fluorinated (-111) surface of monoclinic ZrO2 with 18.0 F atoms per nm², reaction Zr(SCH3)2* + F* + CH3SH(g) → Zr(SCH3)3* + HF(g) at a top Zr atom (originally bonded to 6 F; already out on the surface, 6.4 Å from its lattice site), on a reconstructed surface, cell area 1.33 nm² | rev-vdW-DF2//r²SCAN+rVV10 (remark: not checked against measurements; a state may be metastable; includes a rearrangement of the surface; the surface has many rebuilt forms, and lower ones may exist; the surface is metastable, as it has a lower form) | reaction energy ΔE for taking up the ligand 0.78 eV